Relaxed structures from a DFT study of interstitial B at the coincidence interface of RuAl(110) with O-terminated α-quartz SiO2(0001)

They can include metastable forms and reference structures, such as a clean host or a free molecule. Learned potentials proposed many of the starting structures, and made any amorphous part.

A periodic cell (Al66BO72Ru66Si30), relaxed in r2SCAN with the first 38 atoms held:
235
Lattice="0 8.4365 0 -14.9137 0 0 -0.4803 -0.4658 24.4985" pbc="T T T"
Si -7.204 1.386 21.048
Si -12.244 1.448 21.085
Si -4.684 5.603 21.059
Si -9.737 5.685 21.062
Si -2.287 1.564 21.209
Si -14.626 5.866 21.15
O -5.94 1.934 21.897
O -3.353 5.96 21.913
O -13.342 0.714 22.037
O -10.944 1.733 22.004
O -10.786 4.905 22.041
O -5.75 5.009 22.131
O -13.321 6.007 22.081
O -8.534 6.11 22.073
O -8.107 0.61 22.187
O -1.005 1.626 22.215
O -3.445 1.168 22.319
O -0.766 5.387 22.341
Al -2.356 5.418 23.339
Al -5.171 1.172 23.378
Al -14.395 1.254 23.397
Ru -10.044 3.383 23.498
Ru -6.549 3.363 23.513
Al -11.093 0.989 23.643
Al -8.234 5.227 23.639
Al -11.251 5.661 23.627
Ru -9.485 7.542 23.556
Ru -12.856 7.611 23.581
Ru -3.693 7.573 23.608
Al -8.305 1.555 23.715
Ru -0.801 3.388 23.709
Al -14.129 5.356 23.68
Ru -6.838 7.683 23.672
Al -2.236 1.227 23.808
Ru -3.743 3.349 23.796
Al -5.337 5.646 23.759
Ru -0.823 7.485 23.801
Ru -12.723 3.238 23.884
Ru -12.248 1.82 1.048
Ru -6.243 1.723 1.097
Ru -3.243 5.915 1.11
Ru -9.245 5.964 1.135
Ru -0.349 6.014 1.14
Ru -9.264 1.733 1.175
Ru -0.249 1.707 1.189
Ru -3.34 1.767 1.176
Al -7.77 3.847 1.158
Al -4.845 3.874 1.243
Ru -12.22 5.93 1.174
Ru -6.303 5.97 1.175
Al -10.742 8.053 1.152
Al -4.76 8.059 1.193
Al -1.743 3.826 1.288
Al -13.821 3.901 1.319
Al -10.637 3.882 1.309
Al -13.654 8.066 1.253
Al -7.777 8.072 1.251
Al -1.869 8.11 1.272
Al -13.697 1.739 3.295
Al -10.763 1.748 3.283
Al -7.73 1.727 3.266
Al -1.806 1.736 3.276
Al -4.809 1.755 3.285
Ru -9.221 3.837 3.337
Ru -3.291 3.849 3.306
Ru -12.234 3.858 3.332
Ru -6.295 3.866 3.285
Al -10.724 5.95 3.308
Al -13.738 5.965 3.307
Al -7.786 5.975 3.3
Al -4.758 5.952 3.27
Al -1.804 5.966 3.311
Ru -12.211 8.058 3.295
Ru -9.263 8.073 3.294
Ru -6.257 8.06 3.311
Ru -3.314 8.072 3.307
Ru -0.302 8.069 3.29
Ru -0.312 3.85 3.367
Ru -12.246 1.716 5.409
Ru -6.25 1.749 5.391
Ru -9.243 1.765 5.401
Ru -3.299 1.75 5.383
Ru -0.314 1.753 5.381
Al -13.692 3.859 5.449
Al -10.775 3.851 5.42
Al -7.712 3.856 5.421
Al -4.787 3.868 5.379
Al -1.826 3.864 5.436
Ru -9.248 5.936 5.446
Ru -12.236 5.982 5.447
Ru -6.264 5.972 5.399
Ru -3.286 5.975 5.409
Ru -0.313 5.963 5.432
Al -13.774 8.066 5.376
Al -10.703 8.069 5.387
Al -7.777 8.077 5.4
Al -4.774 8.078 5.434
Al -1.789 8.079 5.377
Al -10.766 1.741 7.423
Al -7.696 1.738 7.428
Al -13.796 1.768 7.449
Al -1.814 1.776 7.433
Al -4.746 1.758 7.526
Ru -3.353 3.88 7.507
Ru -0.305 3.865 7.52
Al -13.76 5.921 7.531
Al -10.743 5.95 7.531
Al -7.734 6.006 7.498
Al -4.767 6.006 7.483
Ru -12.3 8.07 7.496
Ru -6.282 8.1 7.519
Ru -3.213 8.088 7.495
Ru -9.201 3.862 7.574
Ru -6.275 3.862 7.573
Al -1.802 5.972 7.566
Ru -9.324 8.07 7.59
Ru -0.285 8.066 7.578
Ru -12.168 3.826 7.671
Ru -9.217 1.664 9.431
Al -4.705 8.219 9.431
Al -1.861 3.988 9.45
Ru -0.423 1.731 9.64
Ru -12.378 1.763 9.574
Ru -6.234 5.987 9.625
Ru -9.205 6.061 9.641
Ru -6.233 1.808 9.705
Al -13.903 3.823 9.678
Ru -7.825 3.936 9.693
Al -4.756 3.857 9.685
Ru -12.265 5.806 9.676
Ru -13.604 7.976 9.659
Al -1.779 8.008 9.685
Ru -11.031 8.075 9.666
Al -7.596 8.105 9.708
Ru -3.127 1.807 9.751
Ru -10.378 3.841 9.832
Ru -0.283 5.939 9.833
Ru -3.391 6.042 9.777
B -10.718 1.597 10.841
Ru -9.437 -0.196 11.507
Al -7.874 1.94 11.483
Ru -11.95 3.305 11.556
Al -10.757 6.066 11.583
Al -4.881 6.761 11.615
Al -14.116 1.113 11.725
Al -4.662 1.604 11.701
Al -1.483 2.652 11.724
Al -1.949 5.708 11.762
Al -13.49 5.921 11.832
Al -7.655 6.085 11.783
O -4.626 0.011 12.657
O -2.278 4.03 12.671
O -14.506 -0.201 12.868
Al -10.45 1.937 12.91
O -14.953 2.439 12.915
O -13.257 4.434 12.903
O -11.915 6.628 12.937
O -6.286 6.772 12.882
O -7.811 4.826 12.977
O -8.711 2.424 13.067
O -4.542 2.696 13.062
O -1.788 6.719 13.152
O -10.289 0.28 13.495
Si -3.483 3.645 13.762
Si -0.802 7.759 13.845
Si -5.687 7.961 13.821
Si -14.043 3.418 13.886
Si -8.272 3.726 13.976
Si -11.268 7.574 14.105
O -6.751 0.618 14.332
O -4.205 4.981 14.321
O -1.714 0.563 14.401
O -13.046 2.512 14.804
O -9.603 4.165 14.805
O -14.937 4.372 14.833
O -12.392 -0.062 14.941
O -2.748 2.915 15.007
O -7.198 3.129 15.029
O -10.322 6.703 15.067
O -15.021 7.039 15.133
O -4.96 7.338 15.118
Si -7.021 1.623 15.596
Si -2.12 1.559 15.6
Si -4.479 5.881 15.64
Si -12.42 1.343 15.741
Si -9.695 5.436 15.815
Si -14.646 5.637 15.807
O -10.903 1.719 16.181
O -13.081 5.662 16.226
O -8.198 5.782 16.313
O -8.342 1.133 16.398
O -0.787 1.937 16.429
O -3.096 6.048 16.445
O -5.724 1.654 16.529
O -3.181 0.904 16.63
O -5.618 5.249 16.608
O -10.648 5.044 17.047
O -13.296 1.134 17.067
O -0.609 5.415 17.14
Si -9.721 1.327 17.237
Si -7.038 5.392 17.379
Si -4.535 1.126 17.471
Si -12.15 5.392 17.521
Si -14.787 1.366 17.619
Si -2.138 5.52 17.625
O -10.105 -0.053 18.012
O -4.944 -0.284 18.123
O -7.425 4.015 18.139
O -2.608 4.057 18.101
O -0.467 -0.028 18.16
O -9.562 2.516 18.316
O -12.714 4.095 18.288
O -6.979 6.571 18.481
O -12.113 6.7 18.473
O -4.342 2.198 18.666
O -14.731 2.437 18.825
O -2.195 6.548 18.875
Si -8.569 3.473 19.166
Si -6.014 7.63 19.215
Si -11.092 7.765 19.154
Si -3.528 3.442 19.266
Si -13.703 3.528 19.422
Si -1.266 7.755 19.395
O -6.881 0.413 19.8
O -11.947 0.539 19.786
O -4.516 4.573 19.826
O -9.344 4.719 19.823
O -14.573 4.74 20.019
O -2.205 0.424 20.089
O -10.29 7.034 20.347
O -7.945 2.649 20.389
O -5.226 6.984 20.444
O -2.59 2.969 20.504
O -15.117 7.243 20.493
O -12.839 2.868 20.598

A periodic cell (Al66BO72Ru66Si30), relaxed in r2SCAN with the first 38 atoms held:
235
Lattice="0 8.4365 0 -14.9137 0 0 -0.4803 -0.4658 24.4985" pbc="T T T"
Si -7.204 1.386 21.048
Si -12.244 1.448 21.085
Si -4.684 5.603 21.059
Si -9.737 5.685 21.062
Si -2.287 1.564 21.209
Si -14.626 5.866 21.15
O -5.94 1.934 21.897
O -3.353 5.96 21.913
O -13.342 0.714 22.037
O -10.944 1.733 22.004
O -10.786 4.905 22.041
O -5.75 5.009 22.131
O -13.321 6.007 22.081
O -8.534 6.11 22.073
O -8.107 0.61 22.187
O -1.005 1.626 22.215
O -3.445 1.168 22.319
O -0.766 5.387 22.341
Al -2.356 5.418 23.339
Al -5.171 1.172 23.378
Al -14.395 1.254 23.397
Ru -10.044 3.383 23.498
Ru -6.549 3.363 23.513
Al -11.093 0.989 23.643
Al -8.234 5.227 23.639
Al -11.251 5.661 23.627
Ru -9.485 7.542 23.556
Ru -12.856 7.611 23.581
Ru -3.693 7.573 23.608
Al -8.305 1.555 23.715
Ru -0.801 3.388 23.709
Al -14.129 5.356 23.68
Ru -6.838 7.683 23.672
Al -2.236 1.227 23.808
Ru -3.743 3.349 23.796
Al -5.337 5.646 23.759
Ru -0.823 7.485 23.801
Ru -12.723 3.238 23.884
Ru -6.254 1.717 1.103
Ru -12.256 1.815 1.051
Ru -3.253 5.913 1.111
Ru -9.254 5.96 1.139
Ru -0.355 6.014 1.141
Ru -9.272 1.726 1.181
Ru -0.254 1.7 1.195
Ru -3.35 1.761 1.181
Al -7.781 3.843 1.159
Al -4.857 3.869 1.24
Ru -12.225 5.931 1.178
Ru -6.313 5.968 1.177
Al -10.75 8.051 1.16
Al -4.772 8.056 1.198
Al -1.753 3.821 1.286
Al -13.829 3.897 1.316
Al -10.648 3.876 1.308
Al -13.658 8.062 1.26
Al -7.794 8.068 1.258
Al -1.877 8.107 1.276
Al -13.708 1.729 3.317
Al -10.772 1.741 3.306
Al -7.758 1.72 3.287
Al -4.843 1.743 3.303
Al -1.82 1.729 3.29
Ru -12.254 3.843 3.325
Ru -9.241 3.826 3.334
Ru -3.314 3.837 3.3
Ru -6.314 3.857 3.279
Al -10.74 5.941 3.314
Al -4.78 5.947 3.269
Al -13.747 5.958 3.305
Al -7.812 5.967 3.311
Al -1.828 5.958 3.303
Ru -12.223 8.054 3.313
Ru -9.287 8.068 3.315
Ru -6.286 8.053 3.32
Ru -3.334 8.068 3.309
Ru -0.314 8.064 3.301
Ru -0.327 3.84 3.362
Ru -6.311 1.735 5.433
Ru -3.332 1.736 5.387
Ru -0.327 1.728 5.41
Al -13.714 3.841 5.43
Al -10.809 3.83 5.387
Al -7.743 3.848 5.4
Al -4.822 3.849 5.363
Al -1.856 3.844 5.42
Ru -6.291 5.962 5.4
Ru -3.32 5.965 5.401
Ru -0.343 5.95 5.41
Al -13.778 8.049 5.404
Al -10.731 8.054 5.443
Al -7.819 8.058 5.431
Al -4.812 8.072 5.433
Al -1.819 8.068 5.379
Ru -12.256 1.693 5.452
Ru -9.27 1.74 5.459
Ru -9.288 5.928 5.466
Ru -12.256 5.966 5.453
Al -1.862 1.759 7.447
Al -13.762 1.749 7.507
Al -10.773 1.693 7.535
Al -4.796 1.743 7.538
Ru -9.279 3.811 7.498
Ru -0.334 3.84 7.482
Ru -3.398 3.869 7.484
Al -13.799 5.911 7.498
Al -7.77 5.983 7.481
Al -4.798 5.994 7.493
Al -1.839 5.961 7.538
Ru -6.328 8.088 7.528
Ru -3.263 8.079 7.492
Al -7.789 1.698 7.569
Ru -12.181 3.82 7.635
Ru -6.32 3.84 7.553
Al -10.79 5.931 7.563
Ru -12.304 8.022 7.586
Ru -0.321 8.044 7.56
Ru -9.346 8.023 7.724
Al -1.905 3.972 9.408
Al -4.759 8.186 9.441
Ru -0.438 1.765 9.564
Al -13.886 3.817 9.581
Ru -7.936 3.933 9.56
Ru -6.296 5.975 9.609
Ru -9.316 1.662 9.712
Ru -12.24 1.778 9.676
Ru -6.276 1.817 9.743
Ru -10.519 3.888 9.722
Al -4.8 3.869 9.673
Ru -12.398 5.852 9.66
Ru -9.223 6.044 9.715
Ru -0.341 5.98 9.654
Al -1.835 8.046 9.673
Ru -13.73 8.148 9.678
Ru -3.23 1.793 9.762
Ru -3.393 6.029 9.793
Ru -11.109 8.038 9.811
Al -7.613 8.142 9.766
Ru -9.459 7.623 11.525
Al -7.759 2.435 11.572
Al -4.98 6.67 11.597
Al -14.099 1.441 11.724
Al -4.748 1.535 11.745
Al -1.861 2.576 11.652
Ru -12.348 3.449 11.733
Al -11.085 5.631 11.8
Al -7.581 5.724 11.767
Al -13.721 6.834 11.835
Al -2.022 5.728 11.861
Al -10.519 1.757 11.979
O -14.982 5.458 12.141
O -4.861 -0.125 12.612
O -14.598 -0.145 12.741
O -0.337 2.649 12.67
O -7.538 4.14 12.686
O -2.482 4.07 12.654
Si -14.304 4.06 12.887
O -10.605 0.28 13.027
O -8.99 2.257 12.995
O -6.447 6.544 12.992
O -12.28 6.649 13.028
O -2.028 6.942 13.111
O -4.537 2.512 13.202
B -12.218 3.06 13.579
Si -3.569 3.61 13.821
Si -5.852 7.816 13.827
Si -0.916 7.847 13.796
Si -8.422 3.494 13.895
Si -11.392 7.67 13.959
O -4.357 4.921 14.334
O -6.893 0.489 14.358
O -1.677 0.723 14.36
O -14.6 4.484 14.455
O -9.545 4.458 14.512
O -12.396 0.091 14.894
O -12.29 2.743 14.858
O -10.33 6.898 14.917
O -15.065 7.07 15
O -7.502 2.934 15.093
O -2.719 3.027 15.078
O -5.03 7.304 15.116
Si -7.002 1.499 15.643
Si -2.051 1.662 15.616
Si -14.595 5.639 15.581
Si -9.689 5.613 15.649
Si -4.549 5.851 15.643
Si -12.113 1.401 15.781
O -10.582 1.465 16.243
O -13.103 5.782 16.19
O -5.571 1.69 16.34
O -8.219 5.895 16.259
O -0.684 1.991 16.395
O -3.154 6.02 16.412
O -3.071 0.935 16.649
O -5.68 5.228 16.615
O -8.065 0.932 16.72
O -10.66 5.112 16.832
O -0.652 5.252 16.813
O -13.135 1.375 17.009
Si -9.506 1.184 17.411
Si -4.478 1.165 17.409
Si -7.1 5.445 17.357
Si -12.127 5.454 17.428
Si -2.081 5.51 17.5
Si -14.646 1.464 17.573
O -4.961 -0.218 18.079
O -7.494 4.065 18.101
O -2.545 4.101 18.126
O -9.934 -0.149 18.206
O -15.168 0.055 18.161
O -12.631 4.166 18.256
O -9.521 2.465 18.388
O -12.054 6.738 18.408
O -6.99 6.614 18.461
O -4.333 2.258 18.591
O -2.002 6.619 18.678
O -14.659 2.526 18.778
Si -8.559 3.491 19.184
Si -3.505 3.469 19.247
Si -6.002 7.658 19.187
Si -11.084 7.751 19.211
Si -1.149 7.818 19.329
Si -13.618 3.587 19.392
O -6.878 0.424 19.798
O -11.957 0.543 19.775
O -4.505 4.582 19.821
O -9.36 4.743 19.804
O -2.132 0.451 20.045
O -14.518 4.776 19.991
O -7.896 2.695 20.405
O -5.205 6.982 20.4
O -2.605 2.963 20.499
O -10.38 7.026 20.452
O -15.097 7.25 20.489
O -12.79 2.884 20.571

A periodic cell (Al66O72Ru66Si30), relaxed in r2SCAN with the first 38 atoms held:
234
Lattice="0 8.4365 0 -14.9137 0 0 -0.4803 -0.4658 24.4985" pbc="T T T"
Si -7.204 1.386 21.048
Si -12.244 1.448 21.085
Si -4.684 5.603 21.059
Si -9.737 5.685 21.062
Si -2.287 1.564 21.209
Si -14.626 5.866 21.15
O -5.94 1.934 21.897
O -3.353 5.96 21.913
O -13.342 0.714 22.037
O -10.944 1.733 22.004
O -10.786 4.905 22.041
O -5.75 5.009 22.131
O -13.321 6.007 22.081
O -8.534 6.11 22.073
O -8.107 0.61 22.187
O -1.005 1.626 22.215
O -3.445 1.168 22.319
O -0.766 5.387 22.341
Al -2.356 5.418 23.339
Al -5.171 1.172 23.378
Al -14.395 1.254 23.397
Ru -10.044 3.383 23.498
Ru -6.549 3.363 23.513
Al -11.093 0.989 23.643
Al -8.234 5.227 23.639
Al -11.251 5.661 23.627
Ru -9.485 7.542 23.556
Ru -12.856 7.611 23.581
Ru -3.693 7.573 23.608
Al -8.305 1.555 23.715
Ru -0.801 3.388 23.709
Al -14.129 5.356 23.68
Ru -6.838 7.683 23.672
Al -2.236 1.227 23.808
Ru -3.743 3.349 23.796
Al -5.337 5.646 23.759
Ru -0.823 7.485 23.801
Ru -12.723 3.238 23.884
Ru -6.254 1.713 1.108
Ru -12.256 1.813 1.057
Ru -3.251 5.907 1.115
Ru -9.254 5.955 1.145
Ru -0.353 6.009 1.146
Ru -9.271 1.723 1.187
Ru -0.251 1.697 1.201
Ru -3.347 1.758 1.187
Al -7.78 3.84 1.166
Al -4.854 3.863 1.247
Ru -12.224 5.925 1.184
Ru -6.311 5.963 1.182
Al -10.75 8.049 1.165
Al -4.77 8.052 1.203
Al -1.749 3.816 1.293
Al -13.827 3.893 1.324
Al -10.648 3.87 1.316
Al -13.656 8.057 1.265
Al -7.792 8.063 1.263
Al -1.873 8.103 1.28
Al -13.703 1.718 3.339
Al -10.772 1.732 3.323
Al -7.761 1.71 3.305
Al -4.839 1.734 3.314
Al -1.81 1.719 3.304
Ru -12.252 3.83 3.344
Ru -9.241 3.815 3.348
Ru -6.314 3.846 3.292
Ru -3.307 3.827 3.313
Al -13.743 5.948 3.315
Al -10.741 5.93 3.327
Al -4.776 5.937 3.278
Al -1.822 5.949 3.311
Al -7.809 5.958 3.317
Ru -12.221 8.045 3.324
Ru -6.283 8.044 3.327
Ru -9.285 8.06 3.323
Ru -3.328 8.059 3.316
Ru -0.31 8.055 3.311
Ru -0.322 3.829 3.377
Ru -6.306 1.726 5.446
Ru -3.323 1.726 5.401
Ru -0.315 1.715 5.439
Al -10.81 3.822 5.419
Al -7.75 3.833 5.425
Al -4.816 3.838 5.376
Al -1.838 3.829 5.448
Ru -6.288 5.948 5.41
Ru -3.31 5.949 5.412
Ru -0.339 5.934 5.426
Al -13.776 8.036 5.412
Al -10.726 8.036 5.45
Al -7.816 8.053 5.436
Al -4.802 8.059 5.44
Al -1.81 8.056 5.392
Ru -12.247 1.675 5.497
Ru -9.283 1.734 5.492
Al -13.71 3.823 5.46
Ru -12.258 5.947 5.47
Ru -9.28 5.914 5.474
Al -1.852 1.744 7.47
Ru -0.311 3.818 7.53
Ru -3.39 3.853 7.504
Al -13.8 5.89 7.514
Al -7.769 5.971 7.494
Al -4.787 5.978 7.501
Ru -6.318 8.07 7.53
Ru -3.249 8.06 7.506
Al -13.742 1.734 7.562
Al -10.796 1.683 7.626
Al -7.786 1.683 7.58
Al -4.786 1.724 7.55
Ru -9.296 3.794 7.551
Ru -6.314 3.825 7.568
Al -10.782 5.907 7.557
Al -1.825 5.94 7.557
Ru -12.301 7.993 7.59
Ru -0.304 8.033 7.586
Ru -12.191 3.801 7.705
Ru -9.35 8.022 7.715
Al -1.896 3.953 9.435
Al -4.749 8.162 9.451
Ru -0.426 1.752 9.603
Ru -7.921 3.911 9.579
Ru -6.281 5.947 9.618
Ru -6.271 1.79 9.744
Al -13.855 3.803 9.699
Al -4.791 3.841 9.69
Ru -12.386 5.848 9.666
Ru -9.245 6.004 9.686
Ru -0.327 5.962 9.68
Al -1.822 8.025 9.697
Ru -13.69 8.128 9.692
Al -7.593 8.102 9.745
Ru -9.27 1.622 9.755
Ru -3.219 1.769 9.773
Ru -10.536 3.823 9.825
Ru -3.383 6.008 9.815
Ru -11.08 8.061 9.78
Ru -12.278 1.818 9.938
Ru -9.385 7.589 11.504
Al -7.715 2.429 11.599
Al -4.969 6.652 11.621
Al -4.752 1.506 11.738
Al -1.813 2.546 11.668
Al -11.03 5.631 11.732
Al -14.171 1.319 11.76
Al -7.583 5.717 11.774
Al -1.992 5.689 11.889
Al -13.695 6.747 11.855
Al -10.406 1.642 12.024
Ru -12.257 3.362 12.009
O -14.952 5.387 12.212
O -4.842 -0.14 12.633
O -0.277 2.59 12.719
O -2.458 4.022 12.666
O -7.563 4.128 12.674
O -14.582 -0.231 12.766
O -10.54 0.17 13.022
O -8.938 2.2 13.034
Si -14.271 4.007 12.999
O -12.208 6.546 13.008
O -6.426 6.526 12.991
O -2.015 6.895 13.148
O -4.609 2.544 13.151
Si -3.606 3.594 13.793
Si -5.844 7.799 13.844
Si -0.893 7.781 13.844
Si -8.416 3.477 13.908
Si -11.352 7.588 13.974
O -12.33 2.488 14.062
O -4.351 4.925 14.316
O -6.885 0.476 14.354
O -1.61 0.678 14.413
O -9.558 4.405 14.533
O -14.582 4.395 14.554
O -12.357 -0.02 14.896
O -10.258 6.845 14.907
O -2.813 2.953 15.045
O -15.026 6.997 15.024
O -7.433 2.959 15.068
O -5.039 7.277 15.138
Si -12.203 1.547 15.351
Si -7.065 1.489 15.632
Si -2.131 1.616 15.621
Si -14.547 5.586 15.642
Si -4.52 5.83 15.65
Si -9.642 5.574 15.666
O -10.739 1.708 16.086
O -13.042 5.714 16.207
O -8.149 5.838 16.228
O -5.689 1.64 16.433
O -3.1 5.994 16.376
O -0.902 2.069 16.525
O -3.189 0.838 16.565
O -8.254 0.971 16.579
O -13.287 1.622 16.578
O -5.618 5.197 16.655
O -10.591 5.141 16.891
O -0.601 5.238 16.882
Si -9.699 1.297 17.25
Si -4.522 1.131 17.42
Si -7.061 5.406 17.363
Si -14.628 1.538 17.457
Si -12.074 5.445 17.464
Si -2.048 5.539 17.512
O -10.104 -0.054 18.045
O -4.954 -0.248 18.124
O -15.048 0.099 18.114
O -7.484 4.037 18.109
O -2.532 4.161 18.181
O -9.585 2.513 18.315
O -12.536 4.169 18.323
O -12.084 6.732 18.436
O -6.989 6.587 18.463
O -4.287 2.256 18.559
O -1.963 6.711 18.62
O -14.545 2.523 18.725
Si -8.592 3.47 19.157
Si -6.018 7.636 19.204
Si -11.093 7.774 19.169
Si -3.505 3.477 19.252
Si -1.062 7.877 19.276
Si -13.575 3.594 19.406
O -6.884 0.408 19.809
O -11.967 0.547 19.78
O -4.528 4.573 19.825
O -9.359 4.72 19.821
O -2.054 0.498 20.015
O -14.514 4.759 20.003
O -7.938 2.652 20.375
O -10.311 7.038 20.372
O -5.22 6.981 20.427
O -2.633 2.97 20.524
O -15.065 7.247 20.457
O -12.795 2.894 20.621

A periodic cell (Al66BO72Ru66Si30), relaxed in r2SCAN with the first 38 atoms held:
235
Lattice="0 8.4365 0 -14.9137 0 0 -0.4803 -0.4658 24.4985" pbc="T T T"
Si -7.204 1.386 21.048
Si -12.244 1.448 21.085
Si -4.684 5.603 21.059
Si -9.737 5.685 21.062
Si -2.287 1.564 21.209
Si -14.626 5.866 21.15
O -5.94 1.934 21.897
O -3.353 5.96 21.913
O -13.342 0.714 22.037
O -10.944 1.733 22.004
O -10.786 4.905 22.041
O -5.75 5.009 22.131
O -13.321 6.007 22.081
O -8.534 6.11 22.073
O -8.107 0.61 22.187
O -1.005 1.626 22.215
O -3.445 1.168 22.319
O -0.766 5.387 22.341
Al -2.356 5.418 23.339
Al -5.171 1.172 23.378
Al -14.395 1.254 23.397
Ru -10.044 3.383 23.498
Ru -6.549 3.363 23.513
Al -11.093 0.989 23.643
Al -8.234 5.227 23.639
Al -11.251 5.661 23.627
Ru -9.485 7.542 23.556
Ru -12.856 7.611 23.581
Ru -3.693 7.573 23.608
Al -8.305 1.555 23.715
Ru -0.801 3.388 23.709
Al -14.129 5.356 23.68
Ru -6.838 7.683 23.672
Al -2.236 1.227 23.808
Ru -3.743 3.349 23.796
Al -5.337 5.646 23.759
Ru -0.823 7.485 23.801
Ru -12.723 3.238 23.884
Ru -6.235 1.707 1.102
Ru -12.242 1.808 1.053
Ru -9.24 5.949 1.138
Ru -3.236 5.9 1.107
Ru -0.337 6.001 1.146
Ru -9.255 1.718 1.18
Ru -0.24 1.692 1.195
Ru -3.332 1.751 1.186
Al -7.76 3.835 1.162
Al -4.836 3.856 1.247
Ru -12.211 5.919 1.175
Ru -6.295 5.956 1.179
Al -10.732 8.043 1.154
Al -4.75 8.046 1.204
Al -1.737 3.808 1.294
Al -13.812 3.886 1.319
Al -10.629 3.864 1.311
Al -13.645 8.051 1.26
Al -7.772 8.056 1.256
Al -1.858 8.096 1.277
Al -13.688 1.711 3.324
Al -10.739 1.725 3.305
Al -7.723 1.7 3.287
Al -4.792 1.724 3.313
Al -1.782 1.71 3.307
Ru -12.22 3.823 3.333
Ru -9.204 3.809 3.34
Ru -6.279 3.834 3.29
Ru -3.278 3.817 3.316
Al -13.706 5.942 3.311
Al -10.715 5.924 3.309
Al -7.775 5.949 3.303
Al -4.738 5.928 3.268
Al -1.79 5.939 3.306
Ru -12.19 8.04 3.304
Ru -9.252 8.049 3.306
Ru -6.247 8.037 3.318
Ru -3.291 8.048 3.315
Ru -0.283 8.044 3.303
Ru -0.291 3.822 3.369
Ru -12.214 1.681 5.447
Ru -6.248 1.706 5.424
Ru -3.27 1.719 5.423
Ru -0.278 1.705 5.439
Al -10.75 3.808 5.41
Al -7.691 3.818 5.427
Al -4.774 3.82 5.399
Al -1.798 3.813 5.432
Ru -9.239 5.897 5.445
Ru -6.237 5.937 5.38
Ru -3.258 5.926 5.406
Ru -0.285 5.926 5.411
Al -13.715 8.027 5.383
Al -10.684 8.036 5.415
Al -7.773 8.037 5.414
Al -4.736 8.042 5.425
Al -1.776 8.043 5.403
Ru -9.225 1.727 5.451
Al -13.664 3.819 5.451
Ru -12.197 5.938 5.466
Al -7.723 5.954 7.436
Al -13.683 1.734 7.54
Al -10.75 1.679 7.517
Al -7.71 1.678 7.525
Al -1.796 1.704 7.537
Ru -3.303 3.827 7.54
Ru -0.285 3.812 7.505
Al -13.735 5.875 7.513
Al -4.732 5.94 7.459
Al -1.745 5.932 7.53
Ru -6.245 8.042 7.497
Ru -3.214 8.034 7.533
Ru -0.209 8.031 7.535
Al -4.722 1.706 7.555
Ru -9.19 3.796 7.577
Ru -6.262 3.812 7.597
Al -10.688 5.91 7.563
Ru -12.247 8.003 7.559
Ru -12.108 3.798 7.671
Ru -9.299 8.025 7.651
Al -1.81 3.844 9.463
Al -4.785 8.097 9.468
Ru -9.268 1.63 9.606
Al -13.852 3.795 9.579
Ru -12.272 5.82 9.641
Ru -6.206 5.869 9.583
Al -1.614 8.009 9.553
Al -7.558 8.081 9.616
Ru -0.276 1.712 9.657
Ru -6.204 1.759 9.737
Ru -7.86 3.823 9.683
Al -4.677 3.767 9.669
Ru -9.056 5.998 9.687
Ru -13.568 8.01 9.704
Ru -12.217 1.737 9.802
Ru -10.387 3.855 9.823
Ru -0.251 5.887 9.826
Ru -3.281 6.029 9.805
Ru -10.989 8.007 9.781
Ru -3.143 1.559 10.035
B -4.858 5.962 10.934
Al -7.797 1.839 11.548
Ru -12.199 3.533 11.46
Ru -9.251 7.882 11.463
Al -10.79 5.896 11.631
Al -1.779 5.599 11.732
Al -3.307 7.955 11.741
Al -14.03 1.174 11.783
Al -4.844 1.743 11.814
Al -1.521 2.538 11.764
Al -7.323 5.921 11.799
Al -13.534 6.05 11.844
Al -10.464 1.831 11.983
O -2.234 4.081 12.708
O -14.567 -0.198 12.849
O -4.696 0.098 12.797
O -2.07 7.079 12.836
O -8.887 2.469 12.895
O -13.45 4.555 12.916
O -7.401 4.551 12.863
O -11.989 6.646 12.903
O -14.979 2.408 12.971
O -6.999 7.18 12.979
O -10.462 0.406 13.077
O -4.607 2.869 13.106
Si -8.362 3.73 13.813
Si -3.489 3.754 13.782
Si -0.919 7.857 13.762
Si -5.93 8.022 13.79
Si -14.091 3.446 13.897
Si -11.296 7.743 13.91
O -6.721 0.887 14.333
O -4.142 5.118 14.329
O -1.798 0.632 14.384
O -9.642 4.564 14.379
O -12.427 0.081 14.766
O -12.981 2.644 14.77
O -15.026 4.276 14.914
O -0.409 6.878 14.922
O -2.781 2.991 15.021
O -10.288 7.018 14.951
O -7.577 3.178 15.121
O -5.232 7.322 15.074
Si -2.206 1.616 15.612
Si -9.754 5.642 15.595
Si -4.623 5.939 15.637
Si -12.404 1.421 15.667
Si -7.123 1.73 15.655
Si -14.805 5.621 15.779
O -10.902 1.72 16.187
O -13.264 5.813 16.212
O -8.31 5.851 16.283
O -8.347 1.063 16.483
O -0.875 1.92 16.456
O -5.746 5.207 16.543
O -3.295 6.173 16.529
O -3.316 0.943 16.565
O -5.82 1.849 16.59
O -10.794 5.117 16.718
O -13.343 1.142 16.948
O -0.775 5.491 17.104
Si -9.75 1.303 17.26
Si -7.156 5.399 17.328
Si -12.22 5.44 17.399
Si -4.642 1.182 17.457
Si -14.797 1.364 17.593
Si -2.287 5.582 17.634
O -5.071 -0.251 18.044
O -10.136 -0.075 18.023
O -7.527 4.016 18.082
O -2.705 4.091 18.077
O -0.46 -0.035 18.155
O -12.737 4.119 18.178
O -9.625 2.494 18.349
O -12.104 6.671 18.441
O -7.034 6.547 18.464
O -4.345 2.162 18.707
O -14.702 2.445 18.785
O -2.25 6.575 18.909
Si -8.608 3.459 19.159
Si -6.063 7.611 19.184
Si -11.116 7.741 19.157
Si -3.549 3.429 19.276
Si -13.669 3.544 19.368
Si -1.27 7.758 19.393
O -6.909 0.382 19.821
O -11.979 0.504 19.799
O -9.37 4.711 19.823
O -4.542 4.538 19.858
O -14.531 4.746 20.008
O -2.195 0.436 20.085
O -7.928 2.652 20.366
O -10.309 7.026 20.354
O -5.213 6.963 20.378
O -12.792 2.868 20.531
O -2.571 2.97 20.489
O -15.123 7.237 20.487
